DFT results

Within r2SCAN, AgPd₈As₂ in Cm, No. 8 is found to have a palladium 4d density of states at the Fermi energy per eV per palladium atom of 0.34, a silver 4d density of states at the Fermi energy per eV per silver atom of 0.090, an arsenic 4s density of states at the Fermi energy per eV per arsenic atom of 0.097 and an arsenic 4p density of states at the Fermi energy per eV per arsenic atom of 0.42. Y₄CCl₆ in Pbam, No. 55 was studied in r2SCAN+rVV10, where its Y 4d orbital occupancy per atom equals 1.7, its Y 4d-band center vs. E_F (occupied states) equals -3.75 eV, its C 2p orbital occupancy per atom equals 3.4, its C 2p-band center vs. E_F (occupied states) equals -2.61 eV, its Cl 3p orbital occupancy per atom equals 5.4 and its Cl 3p-band center vs. E_F (occupied states) equals -5.88 eV. Within r2SCAN+rVV10 shifted to the HSE06 gap, Ba2Ag2ThSe5 in C2/m is found to have a calculated absorption onset relative to the band gap of 0.29 eV, an absorption threshold for vertical transitions at α = 10 μm⁻¹ of 3.20 eV, a direct optical absorption coefficient α at λ = 589 nm of 1.3 per μm and a photovoltaic efficiency limit of a 0.5 μm film from direct optical transitions of 15.9 %. AuPd₂Ti in Pmmn, No. 59 was studied in r2SCAN, where its intraband plasma frequency equals 4.05 eV, its √⟨v_F²⟩ equals 4.42 ×10⁵ m/s, its ρ_0λ product equals 14.1 ×10⁻¹⁶ Ω m², its minimum plasma frequency equals 3.12 eV, its max. plasma freq. equals 4.45 eV and its product of resistivity and electron mean free path along the most favourable axis equals 11.4 ×10⁻¹⁶ Ω m². Within r2SCAN, AlZn₂Ag in Pmm2, No. 25 is found to have a colour parameter L* of 91, an a* of -1, a color parameter b* of -1 and a CIELAB chroma of 1. GaAgMg₂ in P4/mmm, No. 123 was studied in r2SCAN, where its C11 equals 71.7 GPa, its C12 equals 59.6 GPa, its C13 equals 55.8 GPa, its C33 equals 72.8 GPa, its C44 equals 46.4 GPa and its C66 equals 36.8 GPa. Mn3FeCo4 in P4/mmm was studied in r2SCAN, where its average QTAIM atomic volume of Mn equals 10.6 Å³, its average QTAIM atomic volume of Fe equals 10.8 Å³ and its average QTAIM atomic volume of Co equals 12.3 Å³. Within r2SCAN+U shifted to the HSE06 gap, Sr4Fe3WO12 in P4/mmm is found to have a refractive index for 589 nm light polarised normal to the c axis of 1.81 and a refractive index along the c axis at 589 nm of 2.48. Y3Mg3Pd2Au in P-62m was studied in r2SCAN, where its ⟨q_Bader⟩(Y) equals 1.60 e, its ⟨q_Bader⟩(Mg) equals 1.36 e, its ⟨q_Bader⟩(Pd) equals -2.76 e and its ⟨q_Bader⟩(Au) equals -3.34 e. Within r2SCAN+rVV10, KRbSiSeS₂ in C2/m, No. 12 is found to have an energy offset between the first and second valence bands of 0.06 eV. NpSn2Cl8 in C2/m was studied in r2SCAN+rVV10, where its μ_Np equals 2.84 μ_B. Within r2SCAN, Ga₄MgCa₅ in P4/mmm, No. 123 is found to have an interband ε_2 at 0.5 eV of 41, an interband ε_2 at 0.75 eV of 38, an interband ε_2 at 1 eV of 23, an interband ε_2 at 1.25 eV of 18, an interband ε_2 at 1.5 eV of 17 and an interband ε_2 at 2 eV of 8.7. Pb₂TlPd₃Ca₃ in Amm2, No. 38 was studied in r2SCAN, where its calculated E_g (with SOC) equals 0.00 eV. AuCuSrSi₂ in I4̄m2, No. 119 was studied in r2SCAN, where its product of resistivity and electron mean free path along the least favourable axis equals 15.5 ×10⁻¹⁶ Ω m². Within r2SCAN, Mn3Si in Pm-3n is found to have a d_NN(Mn–Mn) of 2.34 Å and a minimum Mn–Si interatomic distance of 2.61 Å. ZrU₂Cs₂Se₆ in C2/m, No. 12 was studied in r2SCAN+rVV10, where its Se 4p orbital occupancy per atom equals 4.7 and its Se 4p-band center vs. E_F (occupied states) equals -3.44 eV.